We ran B2GP-PLYP-D3(BJ)//ωB97X-D3(BJ) on the gas-phase dissociative electron attachment e⁻ + LaMe2(OH) → LaMe2 + OH⁻ (remark: not checked against measurements) and found that its thermochemical threshold at 0 K is 3.52 eV.
When an adsorbed layer of NH3 on Si-terminated NbSi2(10-12) (supercell area of 1.53 nm²) is calculated with r2SCAN+rVV10//rev-vdW-DF2 (remark: not checked against measurements; the surface itself rearranges; at best metastable in rev-vdW-DF2), the average adsorption energy per adsorbate at a coverage of 4.6 nm⁻² (negative if bound) is -0.58 eV.
When the reaction HfCl4 → HfCl3* + Cl* on clean Ru(0001) (at a gas pressure of 10 Pa, in a 1.01 nm² simulation cell) is calculated with transition-state theory on optB88-vdW//r2SCAN+rVV10 (remark: r2SCAN+rVV10 missed its lab check on sticking probabilities; the saddle may be that of another motion), the Arrhenius activation energy E_a with the adsorbed state as initial state, T = 250 °C is 0.13 eV, the lg(k/s⁻¹) for the reaction starting from the adsorbed state, 250 °C is 11.4, the log10 of the back-reaction rate constant in s⁻¹ at 250 °C is 11.8 and the base-10 logarithm of the per-site forward rate in s⁻¹ at 250 °C, assuming no reverse reaction is 4.1.
We ran HISS on a gallium dangling bond back-bonded to three nitrogen atoms near the interface of Si3N4 on polar GaN faces (0.6 Å into the GaN from interface 1, the Ga face, (0001), of GaN against Si3N4, total charge 0, reaction: Ga-H + HF → Ga-F + H2) (remark: one path at one site in one model; not checked against measurements) and found that its activation energy of the reverse reaction is 0.97 eV.
We ran RPBE on Ti vacancy in Al3Ti (I4/mmm) (D022 structure) (remark: the same calculation in r2SCAN missed its lab check on diffusion in compounds) and found that its effective E_f of the defect in stoichiometric material at 300 °C is 1.30 eV.
When the etch step (*N)Si(OH)3 + H2O(g) → *NH + Si(OH)4(g) (H2O breaking the last Si-N back bond; once the site has reacted with 2 H2O) on amorphous Si3N4 surface terminated with 4.3 NH2 and 4.3 NH per nm² (at the Si atom initially coordinated to three O at 1.62, 1.64 and 1.64 Å and one N at 1.75 Å, breaking the 1.75 Å bond, 1.16 nm² supercell) is calculated with HSE06-D3(BJ)//r2SCAN+rVV10 with a ωB97M-V cluster correction (remark: not checked against measurements; its edge-sharing tetrahedra may be unusually reactive; one patch of a glass that a learned potential made; one site of one small amorphous model; the surface is metastable, as it has a lower form), the ΔE (separated reactants → separated products) is 0.11 eV, the final-state energy relative to the separated reactants (products still adsorbed) is -1.07 eV and the E_des of the gaseous product is 1.19 eV.
We ran r2SCAN+rVV10 on antipolar orthorhombic (Pbca) ZrO2 with Gd on 6.25% of the cation sites and compensating vacancies on 1.56% of the O sites (stress-free, one quasi-random Zr30Gd2O63 cell) and found that its effective coordination number of gadolinium is 6.4, its average bond length of Gd is 2.293 angstrom, its effective coordination number of zirconium is 6.7, its average bond length of Zr is 2.147 angstrom, its effective coordination number of oxygen is 3.4 and its average bond length of O is 2.151 angstrom.
When the etch step (*Ge)(*GeH)2GeH + HF(g) + H2O(g) → (*Ge)(*GeH)2GeF + H2(g) + H2O(g) (HF replacing H, with H2O as the proton's relay) on hydrogen-terminated germanium (110) with one Ge-H bond per top-layer atom (cell area 1.36 nm²) is calculated with transition-state theory on rev-vdW-DF2//r2SCAN+rVV10 (remark: r2SCAN+rVV10 missed its lab check on barriers), the log10 of the rate constant in s⁻¹ for reaction from the adsorbed state at 25 °C is -9.8, the log10 of the rate constant in s⁻¹ for reaction from the adsorbed state at 250 °C is -0.9 and the log10 of the rate constant in s⁻¹ for reaction from the adsorbed state at 600 °C is 3.7.